Simulation summary

hexagonal RbIn2As2 (P63/mmc, #194); r2SCAN+rVV10; mean atomic volume: 31 A^3/atom
trigonal LuSnSbO6 (P312, #149); DFT-PBEsol; mean atomic volume: 13 A^3/atom